Simulation summary

With DFT (r2SCAN), we obtain for Pd6GeSb2 [P-62m] an electrons per atom (filled shells, Sb 5s) of 1.6, a band centre from the Fermi level (filled shells, Sb 5s) of -10.35 eV, an electrons per atom (filled shells, Sb 5p) of 3.3 and a band centre from the Fermi level (filled shells, Sb 5p) of -4.59 eV.